Simulation summary

Compound & Space group & Functional & Wavenumber of the lowest-lying optical phonon at the Brillouin zone centre (negative if imaginary) [cm⁻¹] \\
\hline
Ca$_3$Bi$_2$ & No. 164 & PET-OMAD-S (machine-learned potential) & 58.19 \\